Simulation summary

| Formula | Space group | Theory | Remark | Formation energy from the elements [eV atom⁻¹] | expt. |
|---|---|---|---|---|---|
| AlGa4InNi6 | I4/mmm | rMS-RPBEl | doubtful: it includes the strain energy of another functional's geometry | -0.39 | - |
| Al5N4Sb | I-4m2 | DFT (r2SCAN) | - | -1.06 | - |
| NbOS5SnTa | Cm | DFT (r2SCAN) | - | -1.12 | - |
| F6InMoZn | P312 | DFT (LDA) | - | -2.20 | - |
| ordered Cs2S0.5Te0.5 | R-3m | PET-OMat-S (machine-learned potential) | - | -1.02 | - |
| AgBr3Na2 | Immm | DFT (r2SCAN) | - | -1.44 | - |
| ordered InP0.25As0.25Sb0.5 | P3m1 | DFT (r2SCAN) | - | -0.26 | - |
| Cr3SiW2 | Amm2 | RPA@r2SCAN | - | 0.02 | - |
| MoNNb | P31m | hybrid DFT (HSE06) | doubtful: it includes the strain energy of another functional's geometry | -0.65 | - |
| Ag2AlBTe2Se2 | C2 | DFT (r2SCAN) | - | -0.27 | - |
| Hf2Ru3Sn | P-3m1 | PET-OMat-S (machine-learned potential) | - | -0.67 | - |
| GeSiV | P3_212 | hybrid DFT (HSE06) | - | -0.33 | - |
| Ti4In3 | P6/mmm | DFT (r2SCAN) | - | -0.08 | - |
| Ga2PdPt3Y2 | P3m1 | DFT (PBEsol) | - | -1.02 | - |
| ordered TiNiCuIn0.5Al0.5 | P-4m2 | BEEF-vdW | - | -0.35 | - |
| CdO6Ta2 | C2/m | r2SCAN+D3(BJ) | - | -2.72 | - |
| NbPt4 | I4/m | RPA@r2SCAN | - | -0.56 | - |
| Ta3W5 | I-4m2 | DFT (LDA) | doubtful: it includes the strain energy of another functional's geometry | -0.08 | - |
| Al4FeNi3 | P4/mmm | DFT (r2SCAN) | - | -0.55 | - |
| ordered In0.6Ga0.4Sb | R3m | hybrid DFT (HSE06) | - | -0.21 | - |
| At4Ca4ClF3 | I-42m | rVV10 | - | -2.61 | - |
| Sc4AsS4 | I4/m | optB86b-vdW | - | -1.93 | - |
| YNi2Ge | R-3m | BLYP | - | -0.54 | - |
| ZrIrSb | F-43m | PET-OMAD-S (machine-learned potential) | - | -0.94 | - |
| AsO4Tl3 | P6_3 | DFT (r2SCAN) | - | -1.19 | - |
| As3KMg4 | P4/mmm | DFT (LDA) | - | -0.64 | - |
| β-Al2O5Ti | - | DFT (PBEsol) | - | -3.09 | formation enthalpy -629.9 kcal/mol (298 K) |
| Al3Pd2PtZr3 | P-62m | hybrid DFT (HSE06) | doubtful: it includes the strain energy of another functional's geometry | -0.98 | - |
| Bi6Mg4O13 | Amm2 | DFT (r2SCAN) | - | -1.75 | - |
| KSe2Tl | I4/mcm | optB88-vdW | - | -0.69 | - |
| Na4Ni5Pd | Cm | DFT (PBEsol) | - | 0.39 | - |
| Bi7O12Sb | P1 | DFT (LDA) | doubtful: it includes the strain energy of another functional's geometry | -1.51 | - |